W on Ti's site in rutile TiO2 in P42/mnm (charge 0, spin 1, about Cs symmetry, nucleus: Ti with 6 O at 1.93 to 2.00 Å, 3.56 Å from the atom with the most spin) was studied in DFT-HSE06 (remark: hardly checked against measurements for such a metal; much of the isotropic part may be the PAW potential's error; the orbital term is left out, and may be large), where its smallest-magnitude principal value of the ⁴⁷Ti hyperfine tensor equals -5.94 MHz, its principal value of A(⁴⁷Ti) with the second-largest magnitude equals -6.17 MHz, its ⁴⁷Ti principal hyperfine coupling constant (largest in magnitude) equals -6.56 MHz and its a_iso^core(⁴⁷Ti) equals 1.25 MHz.